Computed values

PBEsol predicts that Mg3CuN (space group Pm-3m) has a heat of formation of -0.32 eV atom⁻¹.